We ran transition-state theory on r2SCAN+rVV10 on the reaction [C4H7O]* + RuCp2 → C5H5* + [C4H7O]Ru(C5H5)* (RuCp2 = bis(cyclopentadienyl)ruthenium) at a full inhibitor layer of butanal (bound by butanal → C4H7O* + ½ H2; 5.6 per nm²), less one molecule per cell, on clean TiN(100) surface (1.78 nm² cell, gas at 10 Pa) (remark: not checked against measurements; from a constrained structure, not a true saddle; the constraint may raise the top; with estimated vibrations) and found that its Ea(from adsorbed state, 250 °C) in the Arrhenius rate law is 3.40 eV, its log10 of the prefactor of the reaction from the adsorbed state in s⁻¹ at 250 °C is 12.8, its decadic logarithm of the rate coefficient in s⁻¹ for reaction out of the adsorbed state at 250 °C is -20.0, its log10 of the back-reaction rate constant in s⁻¹ at 250 °C is -0.8 and its log₁₀ of the forward reaction rate per surface site (s⁻¹) at 250 °C, back reaction ignored is -27.0. When the gas-phase protolysis SiH2Cl2 + CH3OH → SiHCl2OCH3 + H2 is calculated with CCSD(T)//ωB97X-D3(BJ), the enthalpy of reaction at 298 K is -109.6 kJ mol⁻¹. We ran rev-vdW-DF2 on a pseudomorphic Zr overlayer on clean TiC(100) (remark: the same calculation in r2SCAN+rVV10 missed its lab check on wetting) and found that its differential formation energy per atom of monolayer 1, unstrained bulk metal reference (wetting if negative) is -0.15 eV, its energy cost per atom of growing monolayer 2 from strain-free bulk metal is -0.06 eV, its energy cost per atom of growing monolayer 3 from strain-free bulk metal is 0.05 eV, its surface energy change Δγ at 1 ML, with the film metal referenced to its bulk is -0.26 J m⁻² and its Eb(1 ML) = (E_slab + N E_atom − EML/slab)/N is 6.51 eV. When the step edge parallel to [1-10] between (110) terraces of tungsten (Im-3m, no. 229) (unreconstructed, one layer high, from the vicinal (7 7 -2) surface with terraces 11.1 Å wide) is calculated with RPBE on rescaled PBEsol geometries (remark: the same calculation in r2SCAN+rVV10 missed its lab check), the ledge formation energy per edge repeat unit is 917 meV and the step line energy is 202.8 meV/Å. When the SOF2⁻ + O dissociation channel of electron attachment to an isolated SO2F2 molecule is calculated with PBE0-D3(BJ)//ωB97X-D3(BJ) (remark: not checked against measurements), the thermochemical threshold at 0 K is 2.97 eV. When a slab model of the orthorhombic Pbcn Hf0.5Zr0.5O2 (010) surface (free-standing, 6 cation layers) (indexed on a 4.9 × 5.7 × 5.2 Å cell, Hf and Zr in alternate planes, with 2 H2O taken up on each face per 26 Å² cell) is calculated with r2SCAN+rVV10 (remark: not checked against measurements; it may have no barrier to the lower form; sensitive to the arrangement of H; only metastable; the k-mesh can miss a band edge), the χ (from bulk CBM, face with higher E_vac) is 1.66 eV and the bulk-based EA of the surface with the lower E_vac is 1.08 eV. We ran r2SCAN with semicore states on a Ga atom (bonded to 5 O at 1.84 to 2.08 Å) in a-InGaZnO (In:Ga:Zn = 2:3:1) (defect-free, quenched sample 2) (remark: such values missed their lab check; a learned potential made the glass) and found that its ⁷¹Ga C_Q is -16.7 MHz. We ran HSE06-D3(BJ)//r2SCAN+rVV10 on the ligand transfer O* + Hhfac → O-H* + hfac*, which hands hfac to a top Si atom (originally bonded to 4 O) on amorphous SiO2 with 1.4 free OH per nm² (1.45 nm² cell) (remark: not checked against measurements; a higher saddle may lie on the way; one patch of a glass that a learned potential made; other bonds change too; the barrier may be largely the molecule's release from another site; the site is in a strained three-membered ring; the surface is metastable, as it has a lower form) and found that its barrier height for the reverse reaction is 1.51 eV. We ran LAK ΔSCF on r2SCAN geometries on a Hf atom (bonded to 7 O at 2.08 to 2.27 Å; 3.1 Å into the monoclinic HfO2(010) from the electrode's outer plane) in a stack of metal-insulator-metal stack (monoclinic HfO2(010), Mo(110) electrodes, O excess of 5.6 atoms/nm²) (remark: atoms' shifts narrowly missed their lab check; one small model of the interface; a final state screened by an electron from the metal, up to 1 eV under the poorly screened one; the oxide's binding energies are probably too high) and found that its Hf 4f binding energy relative to gas-phase HfF4 (solid referenced to the Fermi level, gas to the vacuum level) is -8.19 eV. We ran r2SCAN+rVV10 on rev-vdW-DF2 geometries on an ordered monolayer of the phosphonic acid C8H19O3P (R-PO(OH)2 → RPO3H* + ½ H2, R = octyl) on pristine Cu(100) (remark: not checked against measurements; a small difference, which magnifies errors; at one density or more, a proton has passed between the heads, so the equation gives their average form) and found that its differential reaction energy per molecule from 4.51 to 5.26 molecules/nm² (negative = favorable) is -2.2 eV. When gaseous ReOBr⁺ (quartet, cation of: bromooxorhenium) is calculated with B2GP-PLYP-D3(BJ)//ωB97X-D3(BJ) (remark: the doublet is spin-contaminated, so the true gap may differ much), the electronic energy of the S = 1/2 state relative to the S = 3/2 state is 0.23 eV. When a Zn atom (bonded to 4 O at 1.93 to 2.02 Å) in amorphous InGaZnO4 of low density (4.75 g/cm³) (defect-free, quenched sample 3) is calculated with r2SCAN with semicore states (remark: such values missed their lab check; a learned potential made the glass), the ⁶⁷Zn C_Q is -16.3 MHz.